Calculated properties

| Formula | Symmetry | Case | Method | Average voltage vs. Li down to 1.5 V [V] | Li storage capacity down to 1.5 V [mAh/g] | Volume change on Li uptake down to 1.5 V [%] |
|---|---|---|---|---|---|---|
| Pb$_{8}$Zn$_{3}$F$_{22}$ | #1 | metal: Li, role: cathode | DFT (r2SCAN) | 2.48 | 260 | 32 |